Calculated properties

We ran HSE06 on r2SCAN geometries on an O atom (bonded to 2 Ga and 1 Zn; 3.47 Å from the defect) at an O vacancy holding one H (charge +1; as H on metal; the missing O was bonded to 2 Ga and 2 Zn; nearest metals Zn at 1.9 Å, Ga at 1.9 Å, Zn at 2.4 Å, Ga at 2.4 Å and Zn at 3.4 Å) in amorphous Ga-Zn mixed oxide with a molar Ga-to-Zn ratio of 2:1 (remark: such values missed their lab check; a learned potential made the glass) and found that its ¹⁷O quadrupolar coupling constant C_Q is 5.23 MHz.